Calculated properties

Q: What does HSE06 ΔSCF on r2SCAN geometries give for a Zn atom (neighbours O at 1.93, 2.06, 2.07, 2.17 and 2.22 Å; nearest metal Zn at 2.66 Å) in InGaZnO₄ in the amorphous phase (quenched structure 8, no defects) (remark: not checked against measurements; a learned potential made the glass)?
A: The ΔBE(Zn 2p) relative to the Zn mean in the defect-free film is 0.02 eV.

Q: What does r2SCAN on HSE06 geometries give for an Ir_{Si} center in quartz (SiO₂) (P3₂21) (charge -3, spin 1, about C1 symmetry, nucleus: O with 2 Si at 1.61 Å, 3.37 Å from the atom with the most spin) (remark: the ground state is unsure)?
A: The quadrupolar coupling constant χ of oxygen-17 is -5.54 MHz and the atomic spin population (Voronoi partitioning) is 0.022 electrons.

Q: What does r2SCAN give for AlN (wurtzite), Ga content 83.3% of cation sites (fully relaxed, single Ga₄₀Al₈N₄₈ SQS)?
A: The lattice parameter a is 3.170 Å and the lattice constant c is 5.155 Å.

Task: estimate the r2SCAN-D4/SMD//B3LYP-D4 with 12 explicit outer waters result for the one-electron reduction of [Co(SO₄)(H₂O)₅]⁺ to [Co(SO₄)(H₂O)₅] in aqueous solution (ligand, in any protonation state: sulfate) (remark: the method's mean absolute error on like measurements is 0.30 V).
Answer: standard electrode potential vs SHE 0.97 V

Q: What does r2SCAN+rVV10//rev-vdW-DF2 give for the Ir(CH₂CHCH₂)(CO)₃* + O* → Ir(CH₂CHCH₂)(CO)₂* + CO₂* step on the (211) surface of Ir (remark: the same calculation in rev-vdW-DF2 missed its lab check; a lower path, on which other bonds change too, may exist; the barrier may be far too high, as the path may not begin at the reactant's lowest pose; only an estimate, as no saddle converged)?
A: The ETS − EIS, with the reactants adsorbed separately as the initial state is 1.91 eV.

Task: estimate the r2SCAN result for Mg_{Hf}–C_{O} in m-HfO₂ (charge +2, at a 3-fold site of O, C1 symmetry, local vibrational mode: the 3rd highest of 3) (remark: its lab check passed, but had no case like this; may lie within the host's longitudinal optical band).
Answer: harmonic frequency 837 1/cm and harmonic wavenumber ν̃ with the defect's carbon-12 atom replaced by carbon-13 830 1/cm

Q: What does r2SCAN+rVV10 give for HfI4 adsorbed on a full inhibitor layer of acetylacetone (enol) (bound by Hacac → C5H7O2* + ½ H2; 2.7 per nm²), less one molecule per cell, on bare W(110) (1.48 nm² cell)?
A: The shortest distance from the molecule's Hf to the surface's W is 2.82 Å, the height of the precursor Hf atom above the topmost heavy atom of the undisturbed layer is -1.0 Å and the Bader net charge of the adsorbate is -0.45 e.

Task: estimate the r2SCAN with a full core hole result for an O atom (neighbours In at 2.05 Å (which has 5 O), In at 2.10 Å (6 O), In at 2.12 Å (6 O)) in amorphous In-Ga-Zn-O (In:Ga:Zn = 5:1:3) (non-defective cell, melt-quench realization 3, spectrum broadened by 1 eV, photon energies calibrated using the experimental ZnO peak) (remark: not checked against measurements; a learned potential made the glass).
Answer: maximum cross-section σ_max of the 1st of 3 O K-edge absorption peaks 0.93 Mb, X-ray absorption cross-section σ at the 2nd of 3 O K-edge peaks 0.80 Mb and maximum cross-section of the 3rd of 3 peaks in the O K-edge absorption spectrum 0.68 Mb